Simulation summary

When the etch step (*O)Si(CH3)3 + SF4(g) → (*O)SiF(CH3)2 + CH3(SF3)(g) (SF4 replacing CH3) on methyl-capped low-cristobalite SiO2(101) with 2.4 trimethylsiloxyl groups and 2.4 OH per nm² (A = 1.63 nm² per surface cell) is calculated with r2SCAN+rVV10 (remark: not checked against measurements), the E_ads before reaction (negative = bound) is -0.34 eV, the reaction energy at infinite separation of both reactants and products is -1.94 eV, the ΔE (separated reactants → separated products, best site) is -2.17 eV and the energy change from the separated reactants to the products as adsorbed, desorption not included is -2.55 eV.

We ran HSE06-D3(BJ)//r2SCAN+rVV10 on the etch step (*Si)GeCl3 + Cl(g) → *Si• + GeCl4(g) (Cl• breaking the last Ge-Si back bond, from the Ge side) on mono-H-terminated Si(111), one H per top-layer Si (A = 1.15 nm² per surface cell) (remark: not checked against measurements; without the halogen atom's spin-orbit coupling) and found that its E_ads before reaction (negative = bound) is -0.24 eV and its reaction energy at infinite separation of both reactants and products is -0.66 eV.